Simulation summary

melt-quenched amorphous InGaZnO$_4$ (quench rate 270 K/ps), O vacancy holding one H (charge 0; as H on metal; the missing O was bonded to 2 In and 2 Zn; nearest metals Zn at 1.9 Å, In at 2.0 Å, In at 2.5 Å, Zn at 2.8 Å and In at 3.5 Å) / r2SCAN meta-GGA (remark: not checked against measurements; a learned potential made the glass; this form is never the stable one in HSE06) / standard deviation of the full EPR spectrum due to In, Ga and H hyperfine splittings: 461.2 mT / root-mean-square width of the entire electron spin resonance spectrum arising from indium, gallium and hydrogen hyperfine interactions (neglecting the nucleus that broadens it most): 22.9 mT / fractional spin participation ratio in a supercell of approximately 170 atoms: 0.039